DFT results

| Compound | System | Theory | Remark | Core-level Ni 2p3/2 binding energy (from the Fermi level, calibrated to one measured line) [eV] |
|---|---|---|---|---|
| pristine NiSi(010) in the Pnma setting with b as the smallest lattice parameter | surface Ni atom (bonded to 4 Si, and to O of the adsorbate; 0.1 Å above the adsorbate-free surface's top heavy atom) beside intact adsorbed HCOOH, 0.89 nm⁻² coverage | r2SCAN ΔSCF on r2SCAN+rVV10 geometries | its lab check passed, but had no case like this; the thin slab distorts; the surface is metastable, as it has a lower form; its calibration, in a metal, may not carry over | 852.76 |